| Compound | Symmetry | System | Functional | Calculated band gap [eV] | measured |
|---|---|---|---|---|---|
| Pt1 S3 Se1 Sn1 | No. 8 | - | rVV10 | 0.36 | - |
| Cu2 O2 Sr1 | No. 141 | under uniaxial strain of +2% in the [001] direction | HSE | 3.16 | unstrained Cu2 O2 Sr1 (I41/amd): band gap = 3.3 eV (298 K) |